NbAl3 (I4/mmm), D022 structure, in shear on (001) along [010], other stresses relaxed / RPBE / true stress in shear at 1.4% strain 1.40 GPa / true stress in shear at 3.5% strain 3.48 GPa / true stress in shear at 7% strain 6.79 GPa / true stress in shear at 10.5% strain 9.79 GPa / true stress in shear at 14% strain 12.4 GPa / true stress in shear at 17.5% strain 14.4 GPa
non-crystalline SrTiO3, reaction Sr-O + H2 → Sr-H + H-O of one molecule with one Sr-O bond, one Sr–O bond (2.54 Å, chosen for a low saddle-point energy), Sr under attack 7-fold coordinated by O, leaving O shared by 1 Ti and 3 Sr at 100°, 104° and 146° to the bond / r2SCAN+rVV10 (remark: this method missed its lab check on reaction energies; a learned potential made the glass; other bonds change too; the search is unsure in glasses with a metal; reducing the cations instead may be far more favourable; the attacked bond doesn't fully break) / Gibbs energy of reaction Δ_rG (25 °C, all partial pressures 1 bar) 0.68 eV / Gibbs energy of reaction Δ_rG (400 °C, all partial pressures 1 bar) 1.17 eV / Gibbs energy of reaction Δ_rG (900 °C, all partial pressures 1 bar) 1.82 eV
copper dialuminide (CuAl2) (I4/mcm), random distribution of In on the Al sublattice, 9% of Al sites, equivalent to 6.2 per 100 total lattice sites / PBEsol / closest In···In contact 2.89 Å / closest In···Cu contact 2.60 Å / closest In···Al contact 2.77 Å / closest Cu···Cu contact 2.40 Å / closest Cu···Al contact 2.48 Å / closest Al···Al contact 2.66 Å
Al(111) (clean surface), ordered monolayer of the alkyne C6H10 (R-C≡CH → RCC* + ½ H2, R = butyl), areal density 4.15 nm⁻², 2-molecule supercell / optB88-vdW on rev-vdW-DF2 geometries (remark: this kind of calculation missed its lab check; such changes were mostly too negative; noisy by about 0.05 eV; a thicker slab binds a little more weakly) / work function difference (coated minus uncoated) -1.11 eV
thermal atomic layer deposition of nickel on Ni(111) from cyclopentadienylnickel nitrosyl and then NH3, doses: 10 Pa for 2 s then 100 Pa for 10 s, with 5 s purges / a mean-field microkinetic model on RPBE//rev-vdW-DF2 (worse than guessing on published processes) (remark: this model missed its lab check; the model has no sink for the precursor's carbon, so any that stays limits growth; saturation is unsure, as dense layers rebuild the surface; no growth of Ni, with solid C favoured; that may be false, as this functional puts deposition too far uphill) / net Ni GPC at 100 °C 0.00 atoms/nm² / net Ni GPC at 200 °C 0.00 atoms/nm² / net Ni GPC at 300 °C 0.0058 atoms/nm²
wurtzite AlN (P63mc), Os on Al's site, charge -2, spin 3/2, about C3v symmetry, nucleus: Al with 4 N at 1.83 to 1.92 Å, 3.09 Å from the atom with the most spin, mean of 6 alike / r2SCAN on HSE06 geometries (remark: the isotropic part lacks core polarization) / ²⁷Al isotropic hyperfine coupling constant -2.25 MHz / axial part b of the aluminum-27 hyperfine interaction (A∥ = A_iso + 2b) 0.62 MHz
CH3CH2CCH adsorbed on Co/Si-terminated CoSi2(110) / RPBE//rev-vdW-DF2 (remark: the same calculation in rev-vdW-DF2 missed its lab check on binding energies) / free energy of adsorption with harmonic vibrational contributions at 200 °C and 10 Pa -0.25 eV / free energy of adsorption with harmonic vibrational contributions at 300 °C and 10 Pa 0.03 eV / free energy of adsorption with harmonic vibrational contributions at 400 °C and 10 Pa 0.32 eV
surface reaction SiH2I2* → SiHI2* + H* on silicon-terminated Mo3Si(110) precovered with 3.0 CO/nm², in-plane cell area 1.35 nm² / rev-vdW-DF2 (remark: this method missed its lab check on clean surfaces' barriers; it may split as it lands) / forward activation barrier from the adsorbed reactant 0.12 eV
Al3Os2 (I4/mmm), freestanding [100]-oriented nanowire, 1.06 nm in diameter,, 20 atoms per unit cell, composition Al12Os8 / RPBE on rescaled r2SCAN geometries (remark: not checked against measurements) / formation energy per atom relative to the parent bulk crystal at 0 K 0.750 eV/atom / excess energy normalized by the nominal surface area at 0 K 2.27 J/m²
MgZn7Se8 (F-43m), interstitial K, an ordered alloy / r2SCAN with HSE06 band edges (remark: a lower state may be missing) / maximum stable charge state, q_max 1 e / lower end of the stable charge-state range 0.00 e
amorphous In-Ga-Zn oxide (In:Ga:Zn = 5:1:3), Zn atom (bonded to 5 O at 1.99 to 2.19 Å), defect-free, quenched sample 6 / HSE06 on r2SCAN geometries (remark: such values missed their lab check; a learned potential made the glass) / ⁶⁷Zn C_Q 16.9 MHz
Ir(C2H4)(ads) on (Al,Ir)-terminated IrAl(110) with AlCl(ads) already present at 5.9 nm⁻², in-plane cell area 1.02 nm² / r2SCAN+rVV10//rev-vdW-DF2 (remark: the same calculation in rev-vdW-DF2 missed its lab check on clean surfaces) / formation energy, ΔE_form, using solid Ir, CH4 gas and H2 gas as references 0.53 eV / adsorption energy penalty vs. the clean surface (positive = weaker binding) -1.91 eV
titanium silicocarbide (Ti3SiC2) (P6_3/mmc), one H atom captured by the Ti monovacancy, most stable of the nonequivalent Ti vacancy sites, H neighboring 3 Ti, one Si displaced from its regular site to a lattice site of Ti / r2SCAN (remark: not checked against measurements; the lone vacancy reconstructs, with one Si atom moved from its own site to a site of Ti) / binding energy of interstitial hydrogen to the vacancy excluding ZPE (positive for attraction) 1.33 eV / E_bind(H_i–vacancy) incl. ZPE (attraction positive) 1.25 eV
(-111)-oriented monoclinic HfO2 after surface hydroxylation (2.3 × 10¹⁴ terminal and 2.3 × 10¹⁴ bridging OH groups/cm²), surface Hf atom (bonded to 6 O, and to O of the adsorbate; 1.6 Å below the adsorbate-free surface's top heavy atom) beside the adsorbed product of the step O-H* + VOCl3 → O-VOCl2* + HCl, surface coverage 0.76 nm⁻² / r2SCAN ΔSCF on r2SCAN+rVV10 geometries (remark: its lab check passed, but had no case like this; the product may have lower forms; less sure for a transition metal in a compound) / Hf 4f7/2 binding energy shift relative to the substrate peak 0.11 eV / Hf 4f7/2 initial-state shift vs. the substrate line 0.02 eV / final-state relaxation term in BE(Hf 4f7/2) − BE(substrate Hf 4f7/2) 0.09 eV
surface reaction SiH3SiH(a) → SiH3(a) + SiH(a) on ZrSi2(021) terminated by Si (cell with c < a < b) / RPBE//rev-vdW-DF2 (remark: a bond is so stretched that an adsorbate may be little more than its pieces; the barrier may be far too high, as the path may not begin at the reactant's lowest pose; the path may not begin at the reactant's pose) / forward activation barrier from the adsorbed reactant 0.43 eV
rock-salt PbSe (Fm-3m), Pt on Pb's site, with the pure elements as reservoirs / rev-vdW-DF2 with HSE06 band edges (remark: not checked against measurements) / energy of defect formation with the Fermi level at the gap centre 2.15 eV / thermodynamically stable charge state at E_F = E_VBM + E_g/2 0.00 e
(10-10) α-quartz SiO2 bearing 7.6 vicinal OH groups per nm², etch step (*O)3SiF + HF(g) + HF(g) → (*O)2SiF2 + *OH + HF(g) (HF breaking the Si-O back bond, with a second HF as the proton's relay), simulation cell of 1.31 nm² / r2SCAN+rVV10 (remark: the reference surface relaxed to a lower form) / barrier ZPE correction (referenced to the adsorbed initial state) -0.08 eV / ΔZPE (separated reactants → TS) 0.09 eV / ΔZPE for co-adsorption of both molecules prior to reaction 0.17 eV / ZPE contribution to the overall reaction energy (reactants and products both separated) 0.10 eV
β-Si3N4(0001) with 6.0 NH2 and 6.0 NH per nm², band of the bend of NH bonded to two Si (mixed with the antisymmetric Si-N stretch of NH bonded to two Si; the higher in wavenumber of 2 such; one mode per cell) at the reacting site before the step N-H* + N-HfCl3* → (N)2HfCl2* + HCl (earlier: HfCl4 binds at N-H and loses Cl as HCl), 1.5 nm² cell / r2SCAN+rVV10 (remark: not checked against measurements) / IR intensity per cell with the field normal to the surface 6.1 km/mol
GaAl7N8 (Cm), Ir on Al's site, an ordered alloy, on the 4b site with 4 N neighbours at a mean 1.89 Å, with the pure elements as reservoirs / rev-vdW-DF2 with HSE06 band edges (remark: not checked against measurements) / energy of defect formation with the Fermi level at the gap centre 7.78 eV / thermodynamically stable charge state at E_F = E_VBM + E_g/2 0.00 e
the reaction Ir(EtCp)(chd)* → Ir(EtCp)* + chd* on Ir(211) precovered with 5.5 H per nm², 1.82 nm² cell, chd: 1,3-cyclohexadiene / r2SCAN+rVV10//rev-vdW-DF2 (remark: the same calculation in rev-vdW-DF2 missed its lab check on clean surfaces' barriers; DFT didn't follow the whole path; the saddle is mainly another motion than the bond's breaking; the clean surface's value is doubtful) / ΔE_TS relative to the clean surface (gas-phase reference for both) 2.18 eV
amorphous InZnO_x (In/Zn = 1/5), O atom (bonded to 4 Zn; 2.93 Å from the defect) at an O vacancy with one H 2.3 Å away (charge -1; as H on metal; the missing O was bonded to 1 In and 4 Zn; the metals nearest to the vacant site are Zn at 1.5 Å, Zn at 1.7 Å, Zn at 2.0 Å, Zn at 2.4 Å and In at 2.4 Å) / HSE06 on r2SCAN geometries (remark: such values missed their lab check; a learned potential made the glass; it may ionize in a larger cell; metals trap two of the electrons, and in HSE06 such forms are almost never as stable as charge +1; the sign means little, as η is near 1) / ¹⁷O C_Q -3.00 MHz
zinc-blende ZnS(110), with one H2S for each top Zn, a third of them split into SH and H, O atom (in OH; bonded to H, and to S of the surface; accepting an H bond from S, donating an H bond to S) of reacted atomic O (turned into OH (with H from the slab, on S)), coverage 0.82 per nm² / r2SCAN ΔSCF on r2SCAN+rVV10 geometries (remark: not checked against measurements; the surface is metastable, as it has a lower form; other products may be lower; less sure, as electrons probably drifted into a level that the hole pulls down) / ΔBE(O 1s) vs. gas-phase H2O (reference O bonded to 2 H) -2.25 eV / screening contribution to the O 1s binding energy shift with respect to O bound to 2 H atoms in gaseous H2O -3.82 eV
zinc blende GaN doped with 8.33% Fe on the cation sites, relaxed lattice parameters and positions (zero stress), one Ga44Fe4N48 SQS, no configurational averaging / PBEsol (remark: not checked against measurements; an electronic state is unsure) / E − E_wz 12.5 meV per formula unit
regular As-As bond with added Cl near the interface of Al2O3 on As-terminated In0.5Ga0.5As(001), top interface Al2O3/In0.5Ga0.5As(001) with As termination, no. 1, 1.2 Å on the In0.5Ga0.5As side / TASK (remark: one site in one model; shallow levels aren't counted; the passivant doesn't stay bonded at the defect; includes a wider rearrangement of the stack) / charge state with minimum formation energy at the In0.5Ga0.5As VBM 0.00 e / lowest-energy charge state with the Fermi level at the In0.5Ga0.5As CBM -1 e